Formula  Space group  System  Method  Remark  Result
intermetallic Zr$_6$Fe$_7$Zn$_{16}$  Fm-3m  -  DFT-PBE  -  maximum spin magnetic moment on a single atom 2.470 Bohr magnetons
tantalum titanium nitride (TaTiN$_2$)  P4/mmm  +0.8% isotropic strain within the (001) plane  DFT (LDA)  without LO-TO splitting  highest optical phonon frequency at Γ 565 cm⁻¹